First-principles data

| formula | symmetry | theory | remark | lattice thermal conductivity anisotropy κ_max/κ_min at room temperature (r2SCAN) | r2SCAN phonon thermal conductivity κ_ph in the direction of poorest heat conduction at room temperature [W/mK] | BTE-calculated mean phonon thermal conductivity κ_ph at room temperature using the r²SCAN functional [W/mK] |
|---|---|---|---|---|---|---|
| Mn₅O₈ | C2/m, No. 12 | Boltzmann equation in r2SCAN | without scattering by spins | 1.76 | 8.35 | 12.41 |
| Cu₂ZnSnTe₃Se | Cm, No. 8 | Boltzmann equation in r2SCAN | without scattering by electrons | 1.17 | 6.76 | 7.48 |